DFT results

## InAl3P3Sb (#25), ε_[001] = +2%, uniaxial
HSE06@PBE results
calculated electronic band gap: 1.4 eV

## Ca2Zn2S3Se (#156)
DFT-PBEsol results
V/N: 25 Å³ per atom

## O (#139), at a pressure of 6 GPa
r²SCAN+D3(BJ) results
cell length a: 2.293 Å
unit-cell edge length c: 6.963 Å
mass density: 2.902 g/cm^3
relative volume change: -11.38 %
measured: O2 (solid, Pm-3n) at ambient pressure: density 1.359 g/cm³ (54.36 K, solid at melting point)

## Ga2Se2Te (#109)
GW (G0W0 from HSE06) results
calculated electronic band gap: 3.2 eV

## TlOI (#59)
DFT (LDA) results
V/N: 25 Å³ per atom

## U2OsC2 (#139), biaxial ε∥ = +2.4%, (001) plane
DFT-PBEsol results
remark: without LO-TO splitting
top zone-centre optical mode: 662 cm^-1

## CrHf2NbN4 (C2/m)
DFT-PBEsol results
V/N: 10 Å³ per atom

## beta-NiC2O4
hybrid DFT (HSE06) results
optical extinction coefficient at a wavelength of 589 nm: 0.000